DFT results

Task: estimate the r2SCAN result for LaAlTeSe (space group P1, #1) ((2,2) superlattice).
Answer: mean nearest-neighbour (NN) separation for selenium 2.525 angstrom